r2SCAN meta-GGA run on calcium gold antimonide (CaAu3Sb) (P2_1/c, monoclinic) finished: energy of formation = -0.48 eV/atom
r2SCAN meta-GGA run on intermetallic Ag5Zn8 (I-43m, cubic) finished: energy of formation = -0.03 eV/atom; vs experiment: formation enthalpy = -103 kJ/mol (298 K)
r2SCAN meta-GGA run on NaBi3O10As2 (P1, triclinic) finished: energy of formation = -1.49 eV/atom
r²SCAN+U run on CuEuP2O7 (P-1, triclinic) finished: energy of formation = -2.55 eV/atom